When an O atom (bonded to 2 In and 2 Zn at 1.98 to 2.17 Å) in amorphous In-Ga-Zn oxide (In:Ga:Zn = 5:1:3) (defect-free, quenched sample 2) is calculated with r2SCAN with semicore states (remark: such values missed their lab check; a learned potential made the glass), the NQCC C_Q for ¹⁷O is -0.75 MHz.
We ran r2SCAN + T-matrix and Boltzmann transport on indium replacing aluminum in corundum (aluminium oxide) (1E20 defects/cm3 of charge -2, In relaxes away from the ideal site, no phonon scattering by carriers, direction-averaged) (remark: this method missed its lab check on dopants that give free carriers; the defect's scattering is probably a little low; may not be converged in the phonon mesh) and found that its lattice thermal conductivity κ_L at 200 K is 38.7 W/(m K), its lattice thermal conductivity κ_L at 400 K is 19.3 W/(m K) and its lattice thermal conductivity κ_L at 600 K is 13.7 W/(m K).
When the formation of the GeH2(SiH3)⁺/H⁻ ion pair in electron collisions with free GeH3(SiH3) molecules is calculated with B2GP-PLYP-D3(BJ)//ωB97X-D3(BJ) (remark: not checked against measurements), the thermochemical threshold at 0 K is 10.31 eV.
We ran RPBE on rescaled r2SCAN geometries on the Pt-Pt pair (Pt on Ni's site) in NiSi (space group Pnma) (MnP type structure, 96-site supercell, 2.82 Å apart, on lattice sites 2.69 Å apart, sharing 2 host neighbours) (remark: not checked against measurements) and found that its binding energy E_b (positive values indicate an attractive interaction) is -0.023 eV.
When one Al interstitial in phosphorus-doped silica glass with one P per eight Si (charge q = +3, E_F − E_VBM = E_g/2, mean of the per-cell minimum-energy sites) is calculated with DD-PBE0 on r2SCAN geometries (remark: not checked against measurements; the glass is a bond-switching model), the solution energy relative to a free aluminum atom is -2.64 eV.
We ran r²SCAN on an O atom (bonded to 2 In and 1 Ga; 3.36 Å from the defect) at interstitial H (charge +1; as a hydroxyl; nearest metals Zn at 2.5 Å, In at 2.6 Å, Ga at 2.6 Å, In at 2.7 Å and In at 3.0 Å) in amorphous indium gallium zinc oxide with an atomic ratio of In:Ga:Zn = 4:1:1 (remark: such values missed their lab check; a learned potential made the glass) and found that its NQCC C_Q for ¹⁷O is 4.75 MHz and its electric field gradient asymmetry parameter is 0.33.
When oxygen vacancy (V_O) in a-Ga2O3 (simulation cell of 180 atoms, sample ID 5) is calculated with HSE06 (relaxed in HSE06) + transition-state theory with r2SCAN prefactors (remark: a learned potential made the glass; not checked against measurements), the log10(D [cm²/s]) (q = +2, T = 100 °C) is -27.8, the log10(D [cm²/s]) (q = +2, T = 200 °C) is -21.9, the log10(D [cm²/s]) (q = +2, T = 300 °C) is -18.1 and the log10(D [cm²/s]) (q = +2, T = 400 °C) is -15.5.
When an isolated Ti⁰–Zr⁰ atom pair (lowest state found, referenced to the free atoms) is calculated with scalar-relativistic CCSD(T) (remark: not checked against measurements), the interatomic potential energy U(r) at r = 0.8 Å is 309.4 eV, the interatomic potential energy U(r) at r = 0.9 Å is 186.7 eV, the interatomic potential energy U(r) at r = 1 Å is 117.1 eV, the interatomic potential energy U(r) at r = 1.1 Å is 72.98 eV, the interatomic potential energy U(r) at r = 1.2 Å is 45.08 eV and the interatomic potential energy U(r) at r = 1.3 Å is 27.22 eV.
When the gas-phase reaction NbF4(OEt) → NbF4 + OEt is calculated with r2SCAN-D4//PBE0-D3(BJ) (remark: not checked against measurements), the bond dissociation enthalpy, ΔH_298 is 381.0 kJ mol⁻¹.
When hexagonal Zr3Al3C5 (space group P63/mmc) (r²SCAN geometry) is calculated with GGA-PBEsol, the Sharvin conductance per unit area through the (0001) plane is 0.0408 ×10¹⁵ S/m², the Sharvin conductance per unit area through the (10-10) plane is 0.288 ×10¹⁵ S/m², the Sharvin conductance per unit area through the (11-20) plane is 0.290 ×10¹⁵ S/m² and the Sharvin conductance per unit area through the (10-11) plane is 0.286 ×10¹⁵ S/m².
When the Pd vacancy on the Pd/Si-terminated (11-21) surface of Fe2P-type Pd2Si (most stable of the surface-atom displacements tried in the original surface cell) is calculated with r²SCAN (remark: not checked against measurements; the crystal distorts easily, so it may depend on the cell; the path runs obliquely to this direction), the unstable-mode frequency at the saddle point, across [11-2] (magnitude) is 2.5 THz.
When the Σ3 (112) symmetric tilt grain boundary about the [1-10] axis in CsCl-type NiAl, with P substituting for Al (segregant areal density 4.98 nm^-2) is calculated with PBEsol + Landauer transport (remark: the same calculation in r2SCAN missed its lab check on pure metals' clean boundaries; may not be converged), the excess specific resistance relative to the clean boundary is 0.282 fΩ m², the AR is 0.563 fΩ m², the electron reflection coefficient R (mean) is 37.2 % and the specific Landauer conductance (per unit area) is 0.6608 ×10¹⁵ S/m².
When the first transition state in the aqueous cleavage of the Si-Si bond of Si(OH)3-SiH3 (a cluster model of silicon) by HO2⁻ (keeping its O-O bond) (3 further explicit waters, etchant at 1 mol/L, associative path; at this point: Si-O forms) is calculated with ωB97M-V/SMD//B3LYP-D4, the Wiberg bond index of the Si–Si bond to the leaving group is 0.89, the IAO partial charge of the central Si is 1.53 e, the leaving-silicon IAO charge is 0.29 e and the Wiberg bond order of the Si–O bond being formed is 0.18.
We ran transition-state theory on optB88-vdW//r2SCAN+rVV10 on the reaction O-H* + Ru(PhEt)(Et-chd) → O-Ru(Et-chd)(PhEt·H)* (Ru(PhEt)(Et-chd) = (1-ethyl-1,4-cyclohexadiene)(ethylbenzene)ruthenium) on Cu2O(100) surface bearing 5.6 bridging OH groups per nm², representing the native oxide of copper (1.43 nm² surface unit cell, gas-phase pressure of 10 Pa) (remark: r2SCAN+rVV10 missed its lab check on sticking probabilities; a lower path may exist; crowded by its periodic images; with estimated vibrations) and found that its log10 of the surface reaction rate constant relative to the adsorbed state, k in s⁻¹, T = 250 °C is -2.7.
When the recoil ejection of H from the surface of (111) surface of copper, initially bare, with 6.1 hydrogen atoms added per square nanometer (primary knock-on atom H in the topmost position, 3 H–Cu bonds to the slab, directed along the normal toward vacuum, 0.66 nm² cell, 0 K) is calculated with r²SCAN, the mean length of its H-Cu bonds to the surface (before the kick) is 1.73 Å, the Bader partial charge on the recoil hydrogen atom before it is kicked is -0.27 e and the mean Bader charge on the bonded Cu neighbors before the kick is 0.17 e.
When Al substituting for one Co atom at a depth of 4.3 Å in Co/Si-terminated CoSi(100) is calculated with BEEF-vdW on rescaled rev-vdW-DF2 geometries (remark: the same calculation in rev-vdW-DF2 missed its lab check on pure metals; the clean slab may be magnetic), the E_sub (Al from Al(s), Co to FM Co(s)) is 1.60 eV.
When the gas-phase reaction IrCp(CO)(thf) → IrCp(CO) + THF (thf: tetrahydrofuran) is calculated with a collision-limit estimate on PBE0-D3(BJ) (remark: not checked against measurements; a ground state's spin is unsure), the log10(k∞,max/s⁻¹) at 200 °C is 8.7, the log10(k∞,max/s⁻¹) at 300 °C is 10.6 and the log10(k∞,max/s⁻¹) at 400 °C is 11.9.
When an H atom (of a hydroxyl; nearest O at 0.983 and 1.99 Å; its O has In at 2.10 Å (which has 4 O), In at 2.13 Å (5 O)) at interstitial H (charge +1; as a hydroxyl; nearest metals In at 2.7 Å, In at 2.8 Å, In at 3.1 Å, In at 3.2 Å and In at 3.2 Å) in amorphous In2O3 is calculated with LAK on r2SCAN geometries (remark: such values missed their lab check, which had only other elements; a learned potential made the glass; includes a lasting rearrangement of the glass), the ²H C_Q is 0.240 MHz and the electric field gradient asymmetry parameter is 0.08.
When layered hexagonal phase of GaN containing magnesium at 12.5% and silicon at 12.5% of the cation sites, constrained to stay flat (zero pressure, one Ga36Mg6Si6N48 SQS) is calculated with r2SCAN+rVV10 (remark: not checked against measurements), the energy relative to the wurtzite phase is 424.8 meV per formula unit.
When Y-doped antipolar orthorhombic Pbca Hf0.5Zr0.5O2 with 6.25% Y on the cation sites and 1.56% charge-compensating O vacancies on the O sites (lattice-matched to the polar phase's (001) plane under -2% biaxial strain, own minimum-energy orientation, cation disorder from a single Hf15Zr15Y2O63 SQS) is calculated with GGA-PBEsol (remark: not checked against measurements), the total energy relative to the ferroelectric orthorhombic (Pca2_1) film is -39.3 meV per formula unit.
We ran r²SCAN on a Ga atom (with a share of the trapped electrons; neighbours O at 1.85, 1.87 and 1.95 Å; nearest metal In at 2.56 Å; 1.63 Å from the defect) at an O vacancy (charge 0; the missing O was bonded to 1 In, 2 Ga and 1 Zn; nearest metals Ga at 1.6 Å, In at 1.7 Å, Ga at 2.1 Å, Zn at 2.5 Å and Zn at 3.6 Å) in amorphous In-Ga-Zn oxide (In:Ga:Zn = 1:2:1) (remark: a learned potential made the glass) and found that its Δn_s in the atomic sphere relative to the same atom without the defect is 0.09.
We ran PBEsol ΔSCF on HSE06 geometries on an O atom (bonded to 1 Si at 1.68 Å, 1 Ga at 1.90 Å and 1 Zn at 2.07 Å; bonded to the added Si; 3.7 Å into the amorphous InGaZn4O7 from the interface) at Si on Zn's site with added H (charge +3; 2.3 Å into the amorphous InGaZn4O7 from the interface) in a stack of amorphous InGaZn4O7 with an amorphous Al2O3 overlayer (remark: atoms' shifts narrowly missed their lab check; one small model of the interface; includes a wider rearrangement of the stack) and found that its O 1s core-level shift (CLS) referenced to the same atom in the defect-free cell is 1.97 eV, its initial-state O 1s binding energy shift relative to the same atom in the defect-free structure is 1.50 eV and its final-state contribution to the O 1s core-level shift relative to the same atom without the defect is 0.47 eV.
We ran r²SCAN on an In atom (bonded to 6 O; 2.38 Å from the defect) at interstitial H (charge -1; as a hydroxyl; nearest metals Ga at 2.3 Å, In at 2.4 Å, Zn at 2.7 Å, In at 2.7 Å and Zn at 2.8 Å) in amorphous In-Ga-Zn oxide (In:Ga:Zn = 2:1:2) (remark: not checked against measurements; a learned potential made the glass; it may ionize in a larger cell; metals trap two of the electrons, and in HSE06 such forms are almost never as stable as charge +1; without the cell's charged background, about 0.2 eV higher per unit of positive charge; with the core hole its sign may differ) and found that its In 1s binding energy shift in the initial-state approximation, relative to the In mean in the pristine film is -0.12 eV and its initial-state chemical shift of the In 1s XPS binding energy from the same atom's defect-free value is 0.38 eV.
When (La, Mo) co-doped rutile TiO2 with 2 La and 1 Mo on Ti sites in 8 formula units (most stable ordering identified (P1), optimized at zero stress, undistorted rutile axes labeled so that a ≤ b) is calculated with GGA-PBEsol (remark: the same calculation in PBEsol on the r2SCAN+rVV10 structure missed its lab check; the rutile cell is partly reconstructed), the clamped-ion permittivity ε_∞,a is 5.12, the optical dielectric constant along the b axis is 5.03 and the ε_∞ (E ∥ c) is 5.37.
When Al(N(CH3)2)Cp adsorbed on Al-terminated Al3Ta(110) is calculated with r2SCAN+rVV10//rev-vdW-DF2 (remark: the same calculation in rev-vdW-DF2 missed its lab check), the formation energy referenced to solid Al and gas-phase CH4, NH3 and H2 is 6.38 eV.
When niobium replacing zinc in rhombohedral IGZO (space group R3m) (modeled as ordered, q = +3 defects at 1E20/cm³, 300 K, single-mode relaxation-time approximation, no phonon scattering by electrons or holes) is calculated with HSE06 (partly with r2SCAN force constants) + T-matrix and Boltzmann transport (remark: the same calculation in r2SCAN missed its lab check on dopants that give free carriers; the defect's scattering is probably a little low; the real, disordered material conducts heat much less well), the phonon frequency at 50% cumulative lattice thermal conductivity is 1.3 THz and the phonon mean free path Λ corresponding to a normalized cumulative thermal conductivity of 50% is 220 nm.
When the In⁺ + SH + 2e⁻ product channel in the electron ionization of gas-phase In(SH) is calculated with PBE0-D3(BJ)//ωB97X-D3(BJ) (remark: not checked against measurements), the thermochemical threshold at 0 K is 9.02 eV.
We ran r2SCAN + Boltzmann transport with a constant mean free path on orthorhombic CaRhIn (space group Pnma) (at the r2SCAN equilibrium geometry, lattice constants ordered b < a < c) (remark: not checked against measurements) and found that its transverse ordinary magnetoresistance Δρ/ρ_0 (three-axis mean, B × mean free path = 100 T·nm) is 3.1 %, its transverse ordinary magnetoresistance Δρ/ρ_0 (three-axis mean, B × mean free path = 1000 T·nm) is 56 %, its longitudinal orbital magnetoresistance Δρ/ρ at Bℓ = 100 T nm, averaged over three axes is 1.7 % and its longitudinal orbital magnetoresistance Δρ/ρ at Bℓ = 1000 T nm, averaged over three axes is 27 %.
When an isolated pair of neutral I and Tl atoms (lowest electronic state found, relative to the separate atoms) is calculated with scalar-relativistic PBE0 (remark: not checked against measurements; lacks spin-orbit coupling, which matters here), the interatomic potential energy U(r) at r = 2 Å is 3.505 eV, the interatomic potential energy U(r) at r = 2.2 Å is -0.588 eV and the interatomic potential energy U(r) at r = 2.4 Å is -2.523 eV.
When Ti(NH3)Cl4* dissociation to Ti(NH3)Cl3* + Cl* on the TiN(100) surface exposing both N and Ti is calculated with r2SCAN+rVV10//rev-vdW-DF2 (remark: the same calculation in rev-vdW-DF2 missed its lab check), the energy barrier for the surface reaction from the adsorbed initial state is 0.97 eV.
When an O atom (bonded to 2 Si at 1.60 to 1.67 Å with an angle of 151°; 4.0 Å from the defect's centre; 0.9 Å into the amorphous SiO2 from the interface) at interstitial H (charge -1; 3.0 Å into the Si from the interface) in a stack of SiO2 on Si(111) is calculated with r2SCAN ΔSCF on HSE06 geometries (remark: atoms' shifts narrowly missed their lab check; one small model of the interface), the O 1s core-level shift (CLS) referenced to the same atom in the defect-free cell is -0.54 eV.
We ran HSE06 on r2SCAN geometries on a Zn atom (neighbours O at 2.01, 2.03 and 2.15 Å; nearest metal Zn at 2.90 Å; 1.8 Å from the defect) with the most spin in its sphere at an O vacancy (charge +1; the missing O was bonded to 4 Zn; nearest metals Zn at 1.8 Å, Zn at 2.4 Å, Zn at 2.5 Å, Zn at 2.5 Å and Ga at 3.2 Å) in amorphous Ga-Zn oxide (Ga:Zn = 1:2) (remark: not checked against measurements; a learned potential made the glass; the isotropic part lacks core polarization; this form is never the stable one in HSE06) and found that its a_iso(⁶⁷Zn) is 559 MHz, its smallest-magnitude ⁶⁷Zn A-tensor principal component is 549 MHz, its ⁶⁷Zn hyperfine tensor eigenvalue of second-largest magnitude is 550 MHz and its zinc-67 principal hyperfine parameter A of largest magnitude is 576 MHz.